1. aqueous [InCl5(H2O)]²⁻, octahedral, singlet: B3LYP-D4/C-PCM with no outer waters minimum bond length r_min(In–Cl) 2.514 Å, In–Cl bond length (max) 2.559 Å, In–O(H2O) bond length 2.453 Å